melt-quenched amorphous InGaZnO$_{4}$ (quench rate 3 K/ps), Zn atom (bonded to 5 O; 3.83 Å from the defect) at an O vacancy holding two H (charge 0; as two H on metals; the missing O was bonded to 3 In and 1 Zn; nearest metals Zn at 1.9 Å, In at 2.2 Å, In at 2.2 Å, In at 2.3 Å and Ga at 3.1 Å) / LAK on r²SCAN geometries (remark: such values missed their lab check; a learned potential made the glass) / quadrupole coupling C_Q of ⁶⁷Zn -24.2 MHz
amorphous HfO2 with 6.7 OH per nm², surface Hf atom (bonded to 6 O, and to N of the adsorbate; 3.8 Å below the adsorbate-free surface's top heavy atom) beside intact adsorbed benzotriazole, coverage 0.84 per nm² / HSE06 ΔSCF on r²SCAN+rVV10 geometries (remark: its lab check passed, but had no case like this; one small patch, and a learned potential made the glass; less sure for a transition metal in a compound) / core-level Hf 4f7/2 binding-energy shift (relative to the substrate's own line) -0.25 eV
α-cristobalite SiO$_{2}$(101) with a single-silanol surface concentration of 4.9 × 10¹⁴ cm⁻², reaction O-InMe2* + O → O-InMe(CH2)* + OH (hydrogen abstraction by a radical; following O-H* + InMe3 → O-InMe2* + CH4; the grafted In is bonded to one O and one OH of the surface), 1.63 nm² cell / HSE06-D3(BJ)//r²SCAN+rVV10 / lowest unoccupied level of the slab (after the step, with any gaseous product gone, relative to vacuum) -3.23 eV
Si(100)-(2×1):Cl with one Cl per dimer atom, etch step (*Si)2(*SiCl)Si• + NF3(g) → (*Si)2(*SiCl)SiF + NF2(g) (the dangling bond taking F from NF3), 1.18 nm² cell / rev-vdW-DF2//r²SCAN+rVV10 (remark: not checked against measurements) / adsorption energy before reaction (negative if bound) -0.16 eV / reaction energy (from the separated reactants to the separated products) -2.95 eV / reaction energy (from the separated reactants to the adsorbed products, before desorption) -3.08 eV / desorption energy of the gaseous product 0.12 eV